r²SCAN+rVV10 predicts that tetragonal AgAuF₄(100) with a fcc Cu(100) overlayer has a shortest distance across of 1.98 Å and an interface dipole of -2.44 eV.
r²SCAN+rVV10 gives tetragonal PbTiO₃(210) with a cubic ZnSe(110) overlayer, coincidence cell 3 a shortest distance across of 1.91 Å and an interface dipole of 0.984 eV.
r²SCAN+rVV10 predicts that Pm-3m LaPd3(111) on R-3m Bi2Te2S(0001) has a shortest distance across of 2.61 Å and an interface dipole of -1.17 eV.
r²SCAN+rVV10 gives tetragonal CaMoO₄(001) with a body-centered cubic Ra(100) overlayer a shortest distance across of 2.70 Å and an interface dipole of -1.66 eV.